First-principles data

Task: estimate the hybrid DFT (HSE06) result for HfTiCN (space group R3m) (at 7.5 GPa) (remark: without LO-TO splitting).
Answer: highest Γ-point phonon frequency 723 1/cm

Q: What does DFT (r2SCAN) give for InGa3P4 (space group Pm) (at 1.5 GPa) (remark: without LO-TO splitting)?
A: The highest Γ-point phonon frequency is 394 1/cm.

Task: estimate the DFT (r2SCAN) result for monoclinic ZnSiAsSb (space group Cc) (remark: without LO-TO splitting).
Answer: highest Γ-point phonon frequency 372 1/cm

Task: estimate the DFT (PBEsol) result for rhombohedral K3TaSeTe3 (space group R3m) (+0.8% strain applied along the [1-100] axis) (remark: without LO-TO splitting).
Answer: highest Γ-point phonon frequency 278 1/cm

Task: estimate the DFT (PBEsol) result for rhombohedral PdNiGe2Si2 (space group R-3m) (in the CoNiGe2Si2 lattice) (remark: without LO-TO splitting).
Answer: highest Γ-point phonon frequency 353 1/cm

Task: estimate the PET-OMat-S (machine-learned potential) result for tetragonal Sc2WMo (space group P4mm) (remark: without LO-TO splitting).
Answer: highest Γ-point phonon frequency 244 1/cm

Task: estimate the DFT (r2SCAN) result for cubic lead(II) oxide (space group P213) (remark: without LO-TO splitting).
Answer: highest Γ-point phonon frequency 402 1/cm

Q: What does PET-OMat-S+D3(BJ) (machine-learned potential) give for CuPt-ordered InAlP2 (-1% (0001) biaxial strain) (remark: without LO-TO splitting)?
A: The highest Γ-point phonon frequency is 427 1/cm.

Q: What does DFT (r2SCAN) give for tetragonal Sr4SSe3 (space group P4/mmm) (remark: without LO-TO splitting)?
A: The highest Γ-point phonon frequency is 225 1/cm.

Q: What does DFT (r2SCAN) give for trigonal BaPdBiO6 (space group P312) (in the BaPdSbO6 lattice) (remark: without LO-TO splitting)?
A: The highest Γ-point phonon frequency is 619 1/cm.

Q: What does PET-MAD-S 1.6 (machine-learned potential) give for YAuZnAl2 (space group I4mm) (remark: without LO-TO splitting)?
A: The highest Γ-point phonon frequency is 310 1/cm.

Task: estimate the DFT (r2SCAN) result for NiCuAl2 (space group P4/mmm) (remark: without LO-TO splitting).
Answer: highest Γ-point phonon frequency 356 1/cm

Q: What does DFT (r2SCAN) give for K2Li2TiS4 (space group C222) (remark: without LO-TO splitting)?
A: The highest Γ-point phonon frequency is 508 1/cm.

Task: estimate the rev-vdW-DF2 result for NaCl-type barium telluride (remark: without LO-TO splitting).
Answer: highest Γ-point phonon frequency 96 1/cm

Q: What does PET-MAD-S 1.6 (machine-learned potential) give for Ga5P4Sb (space group R3m) (at 4.5 GPa) (remark: without LO-TO splitting)?
A: The highest Γ-point phonon frequency is 408 1/cm.

Q: What does hybrid DFT (HSE06) give for orthorhombic LiRhF4 (space group Cmmm) (+2.4% strain applied along the [010] axis) (remark: without LO-TO splitting)?
A: The highest Γ-point phonon frequency is 580 1/cm.

Task: estimate the DFT (r2SCAN) result for beta-yttrium disilicate (space group C2/m) (+0.75% (100) biaxial strain) (remark: without LO-TO splitting).
Answer: highest Γ-point phonon frequency 1085 1/cm

Q: What does DFT (PBEsol) give for tetragonal TiIrRhIn (space group I-4m2) (-0.5% (001) biaxial strain) (remark: without LO-TO splitting)?
A: The highest Γ-point phonon frequency is 246 1/cm.

Task: estimate the DFT (PBEsol) result for CsLi2AsBr6 (space group R-3) (remark: without LO-TO splitting).
Answer: highest Γ-point phonon frequency 292 1/cm

Q: What does DFT (r2SCAN) give for tetragonal Hf2Ti2O (space group P4/mmm) (+2% strain applied along the [110] axis) (remark: doubtful; without LO-TO splitting)?
A: The highest Γ-point phonon frequency is 484 1/cm.

Task: estimate the PET-OMat-S (machine-learned potential) result for W4C3 (space group R3m) (remark: without LO-TO splitting).
Answer: highest Γ-point phonon frequency 694 1/cm

Q: What does DFT (PBEsol) give for rhombohedral BaIr2Ru (space group R3m) (remark: without LO-TO splitting)?
A: The highest Γ-point phonon frequency is 190 1/cm.

Q: What does hybrid DFT (HSE06) give for tetragonal TiCu4Al3 (space group I4/mmm) (remark: doubtful: it relaxed to a cell whose proportions differ from the given one's by over 8%; without LO-TO splitting)?
A: The highest Γ-point phonon frequency is 306 1/cm.

Q: What does hybrid DFT (HSE06) give for MgTiPdIn (space group P4mm) (remark: without LO-TO splitting)?
A: The highest Γ-point phonon frequency is 266 1/cm.

Q: What does optPBE-vdW give for monoclinic ZrSSe (space group C2/m) (remark: without LO-TO splitting)?
A: The highest Γ-point phonon frequency is 302 1/cm.

Q: What does DFT (PBEsol) give for MnSi2 (space group Fm-3m) (remark: without LO-TO splitting)?
A: The highest Γ-point phonon frequency is 330 1/cm.

Q: What does DFT (PBEsol) give for orthorhombic CsRbLi2Zn2O4 (space group C222) (remark: without LO-TO splitting)?
A: The highest Γ-point phonon frequency is 544 1/cm.

Q: What does rVV10 give for trigonal TiN2O6F2 (space group P-3) (remark: without LO-TO splitting)?
A: The highest Γ-point phonon frequency is 977 1/cm.

Task: estimate the DFT (PBEsol) result for orthorhombic WNi2 (space group Immm) (-1% (001) biaxial strain) (remark: without LO-TO splitting).
Answer: highest Γ-point phonon frequency 278 1/cm

Q: What does CHGNet 0.3.0 (machine-learned potential) give for monoclinic gadolinium tantalate (space group P2/c) (remark: without LO-TO splitting)?
A: The highest Γ-point phonon frequency is 771 1/cm.

Task: estimate the r²SCAN+D3(BJ) result for AuPS2 (space group Pm) (-1% biaxial strain in the (100) plane) (remark: without LO-TO splitting).
Answer: highest Γ-point phonon frequency 599 1/cm

Q: What does DFT (r2SCAN) give for Na2SiSeO6 (space group R3) (+0.75% biaxial strain in the (11-20) plane) (remark: without LO-TO splitting)?
A: The highest Γ-point phonon frequency is 774 1/cm.